Task: estimate the HSE06 (partly with r2SCAN force constants) + T-matrix and Boltzmann transport result for Se at a substitutional site in cubic diamond (carbon) (charge state 0, 1×10²⁰ defects per cm³) (remark: the same calculation in r2SCAN missed its lab check; from a small supercell, whose images affect the defect strongly; rough, as an atom is too loosely held to be harmonic; rough, as it relaxed to another structure than r2SCAN's; that move may be an artifact of one k-point; rough, as its distortion may be an artifact of one k-point).
Answer: reduction of the lattice thermal conductivity at 300 K 90 % and added thermal resistivity at 300 K 3.3 m K/kW